Simulation summary

diamond cubic Si (space group Fd-3m), vacancy of Si next to interstitial H, charge -1, C3v symmetry, atom: the defect's H, with 1 Si as neighbours
functional: DFT (r2SCAN)
remark: the ground state's spin is unsure
highest local vibrational mode (LVM) frequency with only this atom allowed to move: 2112 cm-1
second-highest vibrational wavenumber from the single-atom partial Hessian (all other atoms frozen): 543 cm-1
lowest principal Einstein frequency of the atom with the rest of the lattice held fixed: 539 cm-1

baddeleyite-type hafnia, nearest-neighbor Si$_{Hf}$–Si$_{Hf}$ pair, charge 0, C1 symmetry, atom: the defect's Si with the longer distance to its nearest O, with 5 O as neighbours
functional: DFT (r2SCAN)
highest local vibrational mode (LVM) frequency with only this atom allowed to move: 536 cm-1
second-highest vibrational wavenumber from the single-atom partial Hessian (all other atoms frozen): 492 cm-1
lowest principal Einstein frequency of the atom with the rest of the lattice held fixed: 413 cm-1

low quartz (silicon dioxide), nearest-neighbor F$_{O}$–V$_{Si}$ pair, charge -3, C1 symmetry, atom: the defect's F, with 1 Si as neighbours
functional: DFT (r2SCAN)
remark: further local modes may be missing
highest local vibrational mode (LVM) frequency with only this atom allowed to move: 743 cm-1
second-highest vibrational wavenumber from the single-atom partial Hessian (all other atoms frozen): 240 cm-1
lowest principal Einstein frequency of the atom with the rest of the lattice held fixed: 215 cm-1

beta-silicon nitride, nearest-neighbor P$_{Si}$–H$_{i}$ pair, charge 0, Cs symmetry, atom: the defect's H, with 1 N as neighbours
functional: DFT (r2SCAN)
highest local vibrational mode (LVM) frequency with only this atom allowed to move: 3533 cm-1
second-highest vibrational wavenumber from the single-atom partial Hessian (all other atoms frozen): 1026 cm-1
lowest principal Einstein frequency of the atom with the rest of the lattice held fixed: 367 cm-1

4H-silicon carbide, C$_{Si}$ center, 4H polytype, charge 0, C3v symmetry, atom: the defect's C, with 4 C as neighbours
functional: DFT (r2SCAN)
highest local vibrational mode (LVM) frequency with only this atom allowed to move: 696 cm-1
second-highest vibrational wavenumber from the single-atom partial Hessian (all other atoms frozen): 690 cm-1
lowest principal Einstein frequency of the atom with the rest of the lattice held fixed: 685 cm-1